{"compound": "NiHgAsBr", "space_group": "P3m1", "method": "SevenNet-l3i5 (machine-learned potential)", "remark": "doubtful: it relaxed to a cell whose proportions differ from the given one's by over 8%", "bulk modulus [GPa]": 61}
{"compound": "trigonal Al6N3P2As", "space_group": "P3m1", "method": "MACE-MPA-0 (machine-learned potential)", "lowest optical phonon at the zone centre (negative if imaginary) [cm⁻¹]": 59.91}
{"compound": "rhombohedral Au2Bi2PNCl2", "space_group": "R3m", "system": "at 3 GPa", "method": "vdW-DF-C09", "theoretical band gap [eV]": 0.00}
{"compound": "monoclinic CuAl2B6", "space_group": "C2/m", "method": "PW91", "remark": "doubtful: it includes the strain energy of another functional's geometry", "formation energy [eV per atom]": 0.03}
{"compound": "L10 PdMn", "method": "DFT-PBE", "remark": "not the ground state", "density of states within about 0.2 eV of the Fermi level [states/eV per atom]": 0.417, "mean Fermi velocity [10⁵ m/s]": 5.652, "spin polarisation near the Fermi level [%]": -39.80, "largest spin moment on one atom [μB]": 3.952, "measured": "PdMn (CuAuI type, P4/mmm): ordered moment 4.4 μB (for Mn, 298 K, neutron diffraction)"}
{"compound": "WTe2", "system": "nanosheet, +1.5% uniaxial strain along a shortest lattice vector", "method": "DFT-PBEsol", "hole mass (harmonic mean over directions) [m_e]": 0.409, "energy relative to the unstrained cell [meV/atom]": 2.149, "uniaxial stress, positive in tension [N/m]": 1.319}
{"compound": "trigonal Ca2BrI3", "space_group": "P3m1", "method": "PBE+D3(BJ)", "lowest optical phonon at the zone centre (negative if imaginary) [cm⁻¹]": 20.09, "mean electronic relative permittivity": 3.728, "long-wavelength refractive index (mean over directions)": 1.931, "birefringence (extraordinary less ordinary index)": -0.081}
{"compound": "rhombohedral CaGa2", "space_group": "R-3m", "method": "DFT (r2SCAN)", "density of states within about 0.2 eV of the Fermi level [states/eV per atom]": 0.526, "mean Fermi velocity [10⁵ m/s]": 6.932}